Compound  Space group  Case  Functional  Result  experiment
SrAlSbTe₄  Imma  -  r2SCAN  crystallographic density D_x 4.98 g/cc; atomization energy per atom 3.11 eV per atom  -
Mg₂Ni₃GaO₈  Imm2  -  r2SCAN  crystallographic density D_x 5.13 g/cc; atomization energy per atom 4.85 eV per atom; total density of states (TDOS) at E_F 0.20 per eV per atom  -
KTlTe  P6₃/mmc  -  r2SCAN  crystallographic density D_x 5.84 g/cc; atomization energy per atom 2.48 eV per atom  -
CoF₂·2H₂O  Imm2  -  r²SCAN+U+rVV10  crystallographic density D_x 3.17 g/cc; energy relative to competing phases 35 meV per atom  -
W3MoO8  P3m1  -  r2SCAN  crystallographic density D_x 9.60 g/cc; energy relative to competing phases 59 meV per atom; atomization energy per atom 6.40 eV per atom; total density of states (TDOS) at E_F 0.21 per eV per atom  -
PbSbF₉  C2/c  -  r2SCAN  crystallographic density D_x 4.73 g/cc; energy relative to competing phases 13 meV per atom; atomization energy per atom 3.44 eV per atom  -
Fe2SbO6  C2/m  -  r2SCAN  crystallographic density D_x 5.29 g/cc; energy relative to competing phases 108 meV per atom; atomization energy per atom 4.65 eV per atom; total density of states (TDOS) at E_F 0.12 per eV per atom  -
Ni₂SbTe₂  P6₃/mmc  -  r2SCAN  crystallographic density D_x 7.56 g/cc; energy relative to competing phases -36 meV per atom; atomization energy per atom 3.55 eV per atom; total density of states (TDOS) at E_F 0.44 per eV per atom  -
CrTh₂VS₆  P2₁/m  -  r2SCAN  crystallographic density D_x 6.13 g/cc; atomization energy per atom 5.61 eV per atom  -
EuPt₂In  Pnma  -  PBE  crystallographic density D_x 12.11 g/cc; energy relative to competing phases 79 meV per atom; atomization energy per atom 4.58 eV per atom; total density of states (TDOS) at E_F 0.96 per eV per atom  -
HfTi₂NbGe  I4/mmm  -  r2SCAN  crystallographic density D_x 8.19 g/cc; energy relative to competing phases 28 meV per atom; atomization energy per atom 5.63 eV per atom; total density of states (TDOS) at E_F 0.80 per eV per atom  -
(ClO2)BF4  Cc  -  r²SCAN+rVV10  crystallographic density D_x 2.57 g/cc; energy relative to competing phases -36 meV per atom; atomization energy per atom 3.82 eV per atom  -
Gd₄Zr₃O₁₂  P1̄  -  r2SCAN  crystallographic density D_x 6.99 g/cc; energy relative to competing phases -25 meV per atom; atomization energy per atom 7.31 eV per atom  -
LaZnPO  P4/nmm  -  r2SCAN  crystallographic density D_x 5.75 g/cc; atomization energy per atom 5.00 eV per atom  -
Ruddlesden–Popper Cs₂PbI₄  -  -  r²SCAN+rVV10  crystallographic density D_x 4.41 g/cc; atomization energy per atom 2.81 eV per atom  -
KMg(CO₃)(HCO₃)·H₂O  P1  -  r2SCAN  crystallographic density D_x 2.41 g/cc; energy relative to competing phases 42 meV per atom; atomization energy per atom 4.86 eV per atom  -
Y2Ni3  Cmce  -  r2SCAN  crystallographic density D_x 6.79 g/cc; atomization energy per atom 4.80 eV per atom; total density of states (TDOS) at E_F 0.64 per eV per atom  -
LiYTe₂  R3̄m  -  r²SCAN+rVV10  crystallographic density D_x 5.11 g/cc; energy relative to competing phases -38 meV per atom  -
CsOH·4H₂O  P1  -  r²SCAN+rVV10  crystallographic density D_x 2.60 g/cc; energy relative to competing phases 14 meV per atom; atomization energy per atom 3.58 eV per atom  -
NaSiBO₄  Pna2₁  NSP calculation  r2SCAN  crystallographic density D_x 2.84 g/cc; atomization energy per atom 6.02 eV per atom  -
AgCo₃CrSe₅  P3m1  -  r2SCAN  crystallographic density D_x 5.70 g/cc; atomization energy per atom 3.70 eV per atom  -
MgCrN₂  R3̄m  -  r2SCAN  crystallographic density D_x 4.71 g/cc; atomization energy per atom 4.53 eV per atom; total density of states (TDOS) at E_F 0.69 per eV per atom  -
Cd3Si13P12Cl10  P31m  -  r2SCAN  crystallographic density D_x 2.50 g/cc; energy relative to competing phases 27 meV per atom; atomization energy per atom 3.70 eV per atom  -
Li5V3O8  C2  -  r2SCAN  crystallographic density D_x 3.91 g/cc; energy relative to competing phases 52 meV per atom; atomization energy per atom 5.31 eV per atom  -
stronalsite (Na₂SrAl₄Si₄O₁₆)  -  -  r2SCAN  crystallographic density D_x 2.91 g/cc; energy relative to competing phases -13 meV per atom; atomization energy per atom 6.18 eV per atom  density 2.943 g/cm³ (stronalsite, minor Ba present, X-ray cell)
YZrO₂N  C2/c  -  r2SCAN  crystallographic density D_x 5.39 g/cc; energy relative to competing phases 60 meV per atom; atomization energy per atom 7.16 eV per atom  -
ZrNiPb  F4̄3m  -  r2SCAN  crystallographic density D_x 9.97 g/cc; energy relative to competing phases -121 meV per atom; atomization energy per atom 4.89 eV per atom  -
KBSe3  Cc  -  PBEsol  crystallographic density D_x 3.80 g/cc  -
CsMnFeTe₃  C2/m  -  r²SCAN+rVV10  crystallographic density D_x 5.08 g/cc; atomization energy per atom 3.42 eV per atom  -
HfOS (hafnium oxysulfide)  P6₃mc  -  r²SCAN+rVV10  crystallographic density D_x 7.36 g/cc; atomization energy per atom 6.83 eV per atom  -
NeCoF₃  P4/mbm  -  r²SCAN+U  crystallographic density D_x 3.99 g/cc; energy relative to competing phases 35 meV per atom  -
GeTcO4  Cmcm  -  r2SCAN  crystallographic density D_x 5.48 g/cc; energy relative to competing phases 175 meV per atom; atomization energy per atom 5.15 eV per atom  -